Calculated properties

tetragonal CaRuAsF in P4/nmm by GGA-PBEsol => ΔEf -1.91 eV atom⁻¹
tetragonal AgBGeO₄ in I4̄ by HSE => ΔEf -1.68 eV atom⁻¹
triclinic Ir₂RhS₈ in P1̄ by DFT-LDA (remark: doubtful: it includes the strain energy of another functional's geometry) => ΔEf -0.73 eV atom⁻¹
orthorhombic Co₄ZrNbGe₄ in Cmmm by GGA-PBEsol => ΔEf -0.41 eV atom⁻¹